Relaxed structures from a DFT study of the gas-phase protolysis Ta(CH3O)2(NH2)3 + NH3 → Ta(CH3O)(NH2)4 + CH3OH

They can include metastable forms and fragments. Learned potentials proposed many of the starting structures.

A free molecule (2 C, 12 H, 3 N, 2 O and 1 Ta atoms, singlet), relaxed in ωB97X-D3(BJ):
20
pbc="F F F"
Ta 0.054 0.151 0.318
C -3.035 0.808 -0.302
H -3.256 1.86 -0.552
H -3.124 0.209 -1.227
H -3.797 0.452 0.413
O -1.76 0.692 0.245
C 2.916 -1.14 -0.392
H 3.722 -0.424 -0.629
H 3.319 -1.906 0.293
H 2.615 -1.641 -1.331
O 1.835 -0.485 0.189
N 0.676 2.057 0.268
H 1.644 2.34 0.254
H 0.062 2.857 0.279
N -0.303 -0.86 -1.392
H -1.192 -0.893 -1.867
H 0.38 -1.411 -1.889
N -0.205 -0.728 2.101
H 0.515 -1.228 2.599
H -1.068 -0.71 2.623

A free molecule (1 C, 11 H, 4 N, 1 O and 1 Ta atoms, singlet), relaxed in ωB97X-D3(BJ):
18
pbc="F F F"
Ta -0.266 -0.399 0.093
C 0.872 2.565 -0.404
H 0.372 3.507 -0.12
H 1.829 2.496 0.146
H 1.101 2.6 -1.484
O 0.062 1.469 -0.112
N -2.058 -0.041 0.896
H -2.434 0.885 1.034
H -2.693 -0.754 1.221
N 1.317 -0.538 1.325
H 1.832 -1.379 1.533
H 1.695 0.249 1.833
N -0.36 -2.414 0.26
H -0.015 -2.961 1.036
H -0.731 -3.035 -0.447
N -0.192 -0.702 -1.892
H -0.372 0.023 -2.571
H 0.041 -1.57 -2.348

The reactants' complex (2 C, 15 H, 4 N, 2 O and 1 Ta atoms, singlet), relaxed in ωB97X-D3(BJ):
24
pbc="F F F"
Ta -0.197 -0.151 0.065
C -0.455 2.886 -0.793
H -0.976 2.718 -1.754
H -1.203 3.269 -0.071
H 0.302 3.677 -0.944
O 0.14 1.717 -0.329
C 2.118 -1.911 -0.929
H 3.223 -1.875 -0.902
H 1.813 -2.943 -0.668
H 1.782 -1.71 -1.962
O 1.583 -0.986 -0.023
N -1.868 0.482 1.067
H -2.226 1.424 1.001
H -2.475 -0.072 1.651
N -0.915 -1.966 0.599
H -1.874 -2.208 0.802
H -0.352 -2.804 0.551
N -0.691 -0.373 -1.862
H -1.141 -1.188 -2.248
H -0.565 0.34 -2.566
N 0.879 0.37 2.11
H 0.692 1.329 2.377
H 0.53 -0.246 2.835
H 1.876 0.22 1.994
